Calculated properties

## Zr2AgIn (P4/mmm), (110) surface, 8.8 Å film
vdW-DF-C09 results
remark: doubtful
electronic density of states near the Fermi level (within about 0.2 eV): 1.184 states/eV per atom

## Ti₅Si (Cmmm, orthorhombic)
HISS results
electronic density of states near the Fermi level (within about 0.2 eV): 0.525 states/eV per atom

## Ca₄IrCu (C2/c, monoclinic), (001) surface plane, 10.6 Å slab
HISS results
electronic density of states near the Fermi level (within about 0.2 eV): 0.523 states/eV per atom

## Be₂Hf (P6/mmm, hexagonal), (112̄0) surface plane, 11.3 Å slab
r²SCAN results
electronic density of states near the Fermi level (within about 0.2 eV): 0.817 states/eV per atom

## GdAl, (110) thin film, ≈8 Å thick, Al → Ga substitution at the outermost Al sites
GGA-PBEsol results
electronic density of states near the Fermi level (within about 0.2 eV): 1.242 states/eV per atom
spin polarisation in the vicinity of the Fermi level: -15.81 %
maximum spin magnetic moment on a single atom: 6.918 μ_B

## YbAu₂Si₂, (100) thin film, ≈11 Å thick, Au → Pt substitution at the outermost Au sites
r²SCAN results
remark: doubtful
electronic density of states near the Fermi level (within about 0.2 eV): 0.371 states/eV per atom

## α-aluminium, (001) surface plane, 8.0 Å slab
GGA-PBEsol results
electronic density of states near the Fermi level (within about 0.2 eV): 0.430 states/eV per atom

## PtGaGe (F4̄3m, cubic), (110) surface plane, 4.2 Å slab
v2-sregTM results
electronic density of states near the Fermi level (within about 0.2 eV): 0.386 states/eV per atom

## Hf₅C₄N (C2/m, monoclinic), (100) surface plane, 9.4 Å slab
BEEF-vdW results
electronic density of states near the Fermi level (within about 0.2 eV): 0.455 states/eV per atom

## YbGa (Pm-3m)
MS-PBEl results
electronic density of states near the Fermi level (within about 0.2 eV): 0.437 states/eV per atom
⟨vF⟩: 8.342 10⁵ m/s

## La₃Ag₂Al₄, (001) thin film, thickness ≈ 8 Å, indices referred to the ordered cell, Zn substituted for the outermost Al
DFT-LDA results
electronic density of states near the Fermi level (within about 0.2 eV): 0.847 states/eV per atom

## SrPt₂Ge (P6₃/mmc, hexagonal), (101̄0) surface plane, 7.5 Å slab
r2SCAN+SOC results
remark: doubtful
electronic density of states near the Fermi level (within about 0.2 eV): 0.517 states/eV per atom

## ZrTi₂V₂N₅ (I4/mmm, tetragonal), (110) surface plane, 4.2 Å slab
vdW-DF-cx results
electronic density of states near the Fermi level (within about 0.2 eV): 0.692 states/eV per atom

## RuIr₃ (P6₃/mmc, hexagonal)
optB88-vdW results
electronic density of states near the Fermi level (within about 0.2 eV): 1.106 states/eV per atom

## Ni2AsSe2 (P63/mmc), sheet, 2 layers
DFT-LDA results
electronic density of states near the Fermi level (within about 0.2 eV): 0.574 states/eV per atom

## Sc₄RhInGa₂ (R3̄m, rhombohedral), (112̄0) surface plane, 9.5 Å slab
HSE results
electronic density of states near the Fermi level (within about 0.2 eV): 0.512 states/eV per atom

## Pt₂Cu (I4/mmm, tetragonal), (001) surface plane, 5.6 Å slab
HSE results
electronic density of states near the Fermi level (within about 0.2 eV): 0.946 states/eV per atom

## Ca2Pd3Sb (P63/mmc), (10-10) surface, 4.8 Å film
HSE results
electronic density of states near the Fermi level (within about 0.2 eV): 0.531 states/eV per atom

## Hf₂Te₃ (P2₁/m, monoclinic), (010) surface plane, 9.7 Å slab
HSE results
electronic density of states near the Fermi level (within about 0.2 eV): 0.295 states/eV per atom

## Ti₃Cu (P4/mmm, tetragonal)
GGA-PBEsol results
electronic density of states near the Fermi level (within about 0.2 eV): 0.893 states/eV per atom
⟨vF⟩: 2.239 10⁵ m/s

## PdAgSn₂, (112̄0) thin film, with a thickness of about 10 Å
r²SCAN results
electronic density of states near the Fermi level (within about 0.2 eV): 0.410 states/eV per atom

## Mn₃N, (112̄0) thin film, ≈8 Å thick, Mn → Re substitution at the outermost Mn sites
HSE results
electronic density of states near the Fermi level (within about 0.2 eV): 0.607 states/eV per atom

## YRhAu2 (I4/mmm), (100) surface, 4.0 Å film
mTASK results
remark: doubtful
electronic density of states near the Fermi level (within about 0.2 eV): 0.423 states/eV per atom

## HfZrBi (I4mm), (110) surface, 13.2 Å film
HSE results
electronic density of states near the Fermi level (within about 0.2 eV): 0.684 states/eV per atom